Calculated properties

Formula	Symmetry	Case	Functional	Remark	CBM depth below vacuum [eV]	measured
SnSe2	I-42d	(110) surface, 22.3 Å film	PW91	-	5.1	SnSe2 (P-3m1): electron affinity 5.18 eV (n-type)
GeSSe	P2/m, #10	nanosheet, 3 layers	r²SCAN	-	5.8	-
zinc blende AlSb	-	(110) surface, 8.7 Å film	PBEsol+D3	-	4.3	electron affinity 3.6 eV (single crystal, (110) face, 300 K)
ordered InTe₀.₂₅Se₀.₂₅S₀.₅	Cm, No. 8	atomically thin sheet, 2 ML	HSE06@PBE	doubtful	4.1	-